{"formula": "lanthanum cobalt boride LaCo₄B", "sg": "#191", "case": "Ni dopant on a Co site (NiCo) (6-fold site), 12.5% Ni doping", "xc": "PBEsol+DMFT", "largest lasting moment of a d shell in the paramagnet [μB]": 1.157, "largest instantaneous moment of a d shell [μB]": 1.710}